Computed values

compound & symmetry & case & method & result \\
\hline
NbWO3Cl4 & Cm & - & r²SCAN+rVV10 & spin polarization of the current (negative for minority spin) 100 %; r.m.s. velocity on the Fermi surface 1.28 10⁵ m/s; smallest principal plasma frequency 0.34 eV; product of bulk resistivity and electron mean free path 188.0 10⁻¹⁶ Ω m²; ρλ figure of merit along the optimum axis 132.5 10⁻¹⁶ Ω m²; highest ρλ among the transport axes 280.8 10⁻¹⁶ Ω m² \\
monoclinic RbNbOI4 & No. 5 & - & optB86b-vdW & calculated min. direct gap 0.73 eV \\
rhombohedral Ca2PBr & No. 166 & - & r²SCAN+rVV10 & calculated density 2.97 g/cm3; formation energy with respect to competing phases -39 meV per atom; atomization energy per atom 4.17 eV per atom \\
hexagonal AlRhO3 & No. 194 & temperature: 300, grain: 20 & Boltzmann equation in PET-MAD, on a structure that the potential relaxed and DFT didn't & mean LTC at 300 K (phonon Boltzmann equation, machine-learned force field) 70.57 W/m-K; lattice contribution to the thermal conductivity at 300 K, maximum over all directions (Boltzmann transport, machine-learnt potential) 85.18 W/m-K; smallest principal value of the MLIP-based BTE lattice thermal conductivity tensor at 300 K 41.36 W/m-K; max-to-min anisotropy ratio of the phonon thermal conductivity at 300 K from BTE calculations with a machine-learned force field 2.06; MLIP-BTE average κ_lat at 300 K with no isotope scattering 70.81 W/m-K; mean relative phonon linewidth at 300 K (BTE, machine-learning potential) 0.5 % \\